Calculated properties

1. BaSeF₆ (space group R-3m): r²SCAN shifted to the HSE06 gap refractive index at long wavelengths 1.71, electronic permittivity 2.94, refractive index at 589 nm 1.74, birefringence at long wavelengths 0.034, birefringence at 589 nm 0.031, Abbe number 32
2. NbLiO₃ (space group P2₁/c): r²SCAN shifted to the HSE06 gap refractive index at long wavelengths 2.03, electronic permittivity 4.13, refractive index at 589 nm 2.09, birefringence at long wavelengths 0.141, birefringence at 589 nm 0.153, Abbe number 28; vs observed: NbLiO3 (R3c): refractive index 2.286 (single crystal, n0), electronic permittivity 4.5 (single crystal, at 1060 nm, square of refractive index at 1.06 um), size of the birefringence 0.086 (single crystal, at 633 nm)
3. FeCsS₂ (space group Immm): r²SCAN+rVV10 shifted to the HSE06 gap refractive index at long wavelengths 2.21, electronic permittivity 4.86, refractive index at 589 nm 2.40, birefringence at long wavelengths 0.289, birefringence at 589 nm 0.390, onset of direct absorption at 1 per μm 2.78 eV
4. PdCdF₄ (space group I4/mcm): r²SCAN shifted to the HSE06 gap refractive index at long wavelengths 1.70, electronic permittivity 2.89, refractive index at 589 nm 1.73, birefringence at long wavelengths 0.072, birefringence at 589 nm 0.082, Abbe number 37
5. Cr2SiO4 (space group Fddd): r²SCAN+U shifted to the HSE06 gap refractive index at long wavelengths 1.91, electronic permittivity 3.64, refractive index at 589 nm 1.95, birefringence at long wavelengths 0.098, birefringence at 589 nm 0.118, Abbe number 33
6. In2NpSbO8 (space group Cmmm): r²SCAN shifted to the HSE06 gap refractive index at long wavelengths 2.00, electronic permittivity 4.01, refractive index at 589 nm 2.05, birefringence at long wavelengths 0.196, birefringence at 589 nm 0.221, Abbe number 29
7. In₃Tl₂KBr₆ (space group C2/m): r²SCAN+rVV10 shifted to the HSE06 gap refractive index at long wavelengths 2.30, electronic permittivity 5.29, refractive index at 589 nm 2.53, birefringence at long wavelengths 0.092, birefringence at 589 nm 0.183, onset of direct absorption at 1 per μm 2.39 eV
8. TaCa₂Li₃Se₆ (space group C2/m): r²SCAN shifted to the HSE06 gap refractive index at long wavelengths 2.70, electronic permittivity 7.27, refractive index at 589 nm 3.55, birefringence at long wavelengths 0.049, birefringence at 589 nm 0.395, onset of direct absorption at 1 per μm 1.89 eV
9. TaAsO₄ (space group Pc): r²SCAN shifted to the HSE06 gap refractive index at long wavelengths 2.15, electronic permittivity 4.61, refractive index at 589 nm 2.21, birefringence at long wavelengths 0.125, birefringence at 589 nm 0.146, Abbe number 24
10. N₃H₁₂Ga₂P₃O₁₂ (space group C2/c): r²SCAN shifted to the HSE06 gap refractive index at long wavelengths 1.59, electronic permittivity 2.53, refractive index at 589 nm 1.60, birefringence at long wavelengths 0.019, birefringence at 589 nm 0.020, Abbe number 76
11. ZnRbSbCl₆ (space group P312): r²SCAN+rVV10 shifted to the HSE06 gap refractive index at long wavelengths 1.87, electronic permittivity 3.50, refractive index at 589 nm 1.94, birefringence at long wavelengths 0.049, birefringence at 589 nm 0.055, Abbe number 18
12. C5H10N3O4P (space group P-1): r²SCAN+rVV10 shifted to the HSE06 gap refractive index at long wavelengths 1.67, electronic permittivity 2.80, refractive index at 589 nm 1.71, birefringence at long wavelengths 0.272, birefringence at 589 nm 0.300, Abbe number 29
13. OsPr₂LiO₆ (space group P2₁/c): r²SCAN shifted to the HSE06 gap refractive index at long wavelengths 2.22, electronic permittivity 4.91, refractive index at 589 nm 2.33, birefringence at long wavelengths 0.075, birefringence at 589 nm 0.124, onset of direct absorption at 1 per μm 2.73 eV
14. Na3HoEr2Te6 (space group C2/m): r²SCAN+rVV10 shifted to the HSE06 gap refractive index at long wavelengths 2.61, electronic permittivity 6.79, refractive index at 589 nm 2.91, birefringence at long wavelengths 0.172, birefringence at 589 nm 0.302, onset of direct absorption at 1 per μm 2.96 eV
15. Sn₃HgCs₂S₈ (space group P2₁2₁2₁): r²SCAN+rVV10 shifted to the HSE06 gap refractive index at long wavelengths 2.24, electronic permittivity 5.01, refractive index at 589 nm 2.38, birefringence at long wavelengths 0.037, birefringence at 589 nm 0.043, onset of direct absorption at 1 per μm 2.65 eV
16. Li2PbThS4 (space group P2/m): r²SCAN shifted to the HSE06 gap refractive index at long wavelengths 2.55, electronic permittivity 6.49, refractive index at 589 nm 2.73, birefringence at long wavelengths 0.171, birefringence at 589 nm 0.213, onset of direct absorption at 1 per μm 3.18 eV
17. Zn₂O₂F₄ (space group C2/m): r²SCAN+rVV10 shifted to the HSE06 gap refractive index at long wavelengths 1.48, electronic permittivity 2.18, refractive index at 589 nm 1.49, birefringence at long wavelengths 0.066, birefringence at 589 nm 0.068, Abbe number 65
18. U₂Na₂SiO₈F₂ (space group I4₁/amd): r²SCAN shifted to the HSE06 gap refractive index at long wavelengths 1.73, electronic permittivity 3.00, refractive index at 589 nm 1.77, birefringence at long wavelengths 0.109, birefringence at 589 nm 0.115, Abbe number 30
19. CuLi₂KF₈ (space group P-1): r²SCAN shifted to the HSE06 gap refractive index at long wavelengths 1.82, electronic permittivity 3.31, refractive index at 589 nm 2.01, birefringence at long wavelengths 0.187, birefringence at 589 nm 0.243, onset of direct absorption at 1 per μm 1.81 eV
20. V₂SrF₆ (space group P-31m): r²SCAN+U shifted to the HSE06 gap refractive index at long wavelengths 1.49, electronic permittivity 2.22, refractive index at 589 nm 1.50, birefringence at long wavelengths 0.017, birefringence at 589 nm 0.018, Abbe number 68
21. MgS₂ (space group Pa-3): r²SCAN shifted to the HSE06 gap refractive index at long wavelengths 2.25, electronic permittivity 5.06, refractive index at 589 nm 2.33, Abbe number 21, onset of direct absorption at 1 per μm 4.00 eV, calculated onset above band gap 0.47 eV
22. WGaCdO₅ (space group C2/c): r²SCAN+U shifted to the HSE06 gap refractive index at long wavelengths 2.18, electronic permittivity 4.76, refractive index at 589 nm 2.31, birefringence at long wavelengths 0.079, birefringence at 589 nm 0.098, onset of direct absorption at 1 per μm 1.71 eV
23. CrAlBi₂O₆ (space group R3): r²SCAN+U shifted to the HSE06 gap refractive index at long wavelengths 2.35, electronic permittivity 5.53, refractive index at 589 nm 2.43, birefringence at long wavelengths 0.044, birefringence at 589 nm 0.054, Abbe number 23
24. AlCuCl₅ (space group C2/c): r²SCAN+rVV10 shifted to the HSE06 gap refractive index at long wavelengths 1.91, electronic permittivity 3.66, refractive index at 589 nm 2.12, birefringence at long wavelengths 0.312, birefringence at 589 nm 0.572, onset of direct absorption at 1 per μm 2.53 eV
25. PuBi₃K₃S₈ (space group R-3m): r²SCAN+rVV10 shifted to the HSE06 gap refractive index at long wavelengths 2.52, electronic permittivity 6.37, refractive index at 589 nm 2.75, birefringence at long wavelengths 0.248, birefringence at 589 nm 0.394, onset of direct absorption at 1 per μm 1.91 eV
26. C₁₆H₁₇N₃O₂ (space group P-1): r²SCAN+rVV10 shifted to the HSE06 gap refractive index at long wavelengths 1.74, electronic permittivity 3.02, refractive index at 589 nm 1.78, birefringence at long wavelengths 0.156, birefringence at 589 nm 0.174, Abbe number 26
27. Li2NpMoO6 (space group R3): r²SCAN shifted to the HSE06 gap refractive index at long wavelengths 2.39, electronic permittivity 5.71, refractive index at 589 nm 2.68, birefringence at long wavelengths 0.036, birefringence at 589 nm 0.077, onset of direct absorption at 1 per μm 2.42 eV
28. LuNaO₂ (space group R-3m): r²SCAN shifted to the HSE06 gap refractive index at long wavelengths 1.83, electronic permittivity 3.35, refractive index at 589 nm 1.86, birefringence at long wavelengths 0.088, birefringence at 589 nm 0.094, Abbe number 44
29. K2NaAs (space group P63/mmc): r²SCAN+rVV10 shifted to the HSE06 gap refractive index at long wavelengths 2.54, electronic permittivity 6.44, refractive index at 589 nm 3.09, birefringence at long wavelengths 0.042, birefringence at 589 nm 0.124, onset of direct absorption at 1 per μm 1.00 eV
30. Li₁₀B₁₄O₂₅Br₂ (space group F23): r²SCAN shifted to the HSE06 gap refractive index at long wavelengths 1.65, electronic permittivity 2.72, refractive index at 589 nm 1.66, Abbe number 82, onset of direct absorption at 1 per μm 8.09 eV, calculated onset above band gap 0.20 eV
31. C₁₂H₁₈MnO₁₄S₂ (space group P-1): r²SCAN+U+rVV10 shifted to the HSE06 gap refractive index at long wavelengths 1.73, electronic permittivity 2.98, refractive index at 589 nm 1.77, birefringence at long wavelengths 0.391, birefringence at 589 nm 0.436, Abbe number 22
32. Al₃RbCs₂F₁₂ (space group R-3m): r²SCAN shifted to the HSE06 gap refractive index at long wavelengths 1.43, electronic permittivity 2.05, refractive index at 589 nm 1.44, birefringence at long wavelengths 0.000, birefringence at 589 nm 0.000, Abbe number 110